Crystal & Case & Functional & Remark & Isotropic Hf-177 hyperfine coupling of the atom with the most spin (charge state 0) [MHz] \\
\hline
interstitial H near the interface of HfO2 on GaN(0001) & 0.1 Å into the GaN from interface 2, the N face, (000-1), of GaN against HfO2, bonded to 1 N at charge +1, bonded to 3 Hf at charge -1 & HSE06 hybrid DFT & one site in one model; the H stays a proton, with its electrons on the stack's own atoms; this method missed its lab check & 137.0 \\